DFT-PBEsol gives CaInAsS (space group R3m) (remark: without LO-TO splitting) a highest zone-center phonon frequency of 284 cm-1.
PET-OMat-S (machine-learned potential) gives FeCoSi (space group P3m1) (remark: without LO-TO splitting) a highest zone-center phonon frequency of 342 cm-1.